First-principles data

| crystal | case | theory | remark | In 3d chemical shift in binding energy, referenced to the average of all In sites in the defect-free film [eV] |
|---|---|---|---|---|
| amorphous InGaZnO4 of low density (5.53 g/cm³) | In atom (neighbours O at 2.01, 2.01, 2.03, 2.23 and 2.27 Å; nearest metal In at 3.08 Å), defect-free, quenched sample 5 | LAK ΔSCF on r2SCAN geometries | not checked against measurements; a learned potential made the glass | -0.14 |